First-principles data

## a free-standing (110) film of 8 cation layers cut from polar orthorhombic (Pca21) ZrO2, polar axis c, with 3 HCl taken up on each face per 37 Å² cell
r2SCAN+rVV10 results
remark: not checked against measurements
surface stress along the cell's 5.08 Å edge (positive if tensile): -2.37 N/m
surface stress perpendicular to the cell's 5.08 Å edge (positive if tensile): -1.55 N/m
magnitude of the shear surface stress along the cell's 5.08 Å edge: 0.00 N/m